First-principles data

Within r²SCAN+rVV10, the band of the scissor of CH2 bonded to C and Ru (mixed with the C-C stretch of CH2 bonded to C and Ru; 2 modes per cell) at the reacting site after the step Ru(dmbd)(CO)3 → Ru(dmbd)(CO)2* + CO* (dmbd = 2,3-dimethylbutadiene) on uncovered (110) face of tungsten (1.1 nm² cell) (remark: the product may have lower forms) is found to have a relative contribution of the named vibration to the band of 65 %.